Simulation summary

Calculations on a single Nb atom adsorbed at the B step edge (triangular microfacet) of Pd(111) with transition-state theory on RPBE with PBEsol's prefactor (remark: the same calculation in r2SCAN+rVV10 missed its lab check on barriers; the adatom is metastable, as it's lower once it enters or rearranges the surface; the slab's magnetism may be an artefact; the prefactor is assumed, and may be tenfold off; only a scale, as the barrier is under 3 kT) yield a k$_{ex}$,down per path (T = 25 °C) of 2.3e+11 s⁻¹, a k$_{ex}$,down per path (T = 100 °C) of 4e+11 s⁻¹, a k$_{ex}$,down per path (T = 250 °C) of 7.8e+11 s⁻¹ and a k$_{ex}$,down per path (T = 400 °C) of 1.1e+12 s⁻¹.